Co2PdNi (I-4m2), (100) surface, 5.4 Å film | r2SCAN meta-GGA | mean distance to the nearest neighbour 2.488 Å | distance between the film's outermost nuclei 3.871 Å | shortest distance between two atoms 2.458 Å
Sc4FeTe (scandium iron telluride) (C2/c), (001) slab, 10.1 Å thick film | r2SCAN meta-GGA | mean distance to the nearest neighbour 2.559 Å | distance between the film's outermost nuclei 8.982 Å | shortest distance between two atoms 2.309 Å
Hf-Mo-Pd compound Hf2MoPd (P4/mmm), (110) slab, 9.3 Å thick film | r2SCAN meta-GGA | mean distance to the nearest neighbour 2.771 Å | distance between the film's outermost nuclei 6.924 Å | shortest distance between two atoms 2.755 Å
BaBi2O4 (barium bismuth oxide) (R-3m), nanosheet, number of layers: 2 | HSE06+D3 | mean distance to the nearest neighbour 2.187 Å | height between the outermost atoms 17.02 Å | mean spacing of the layers 10.38 Å
UBiTe (uranium bismuth telluride) (P4/nmm), (100) slab, 6.5 Å thick film | GGA-PBEsol | mean distance to the nearest neighbour 3.086 Å | distance between the film's outermost nuclei 4.728 Å | shortest distance between two atoms 2.966 Å
CaRh2GeP(100) surface (I4mm), 6.0 Å thick film | r2SCAN meta-GGA | mean distance to the nearest neighbour 2.470 Å | distance between the film's outermost nuclei 4.381 Å | shortest distance between two atoms 2.260 Å
thallous triiodide(010) surface (Pnma), 15.5 Å thick film | HSE06 hybrid DFT | mean distance to the nearest neighbour 3.050 Å | distance between the film's outermost nuclei 13.59 Å | shortest distance between two atoms 2.822 Å
Ru-Ir-Ni-Al compound Ru3Ir2NiAl2 (P4/mmm), (110) slab, 3.9 Å thick film | r2SCAN meta-GGA | mean distance to the nearest neighbour 2.500 Å | distance between the film's outermost nuclei 2.195 Å | shortest distance between two atoms 2.458 Å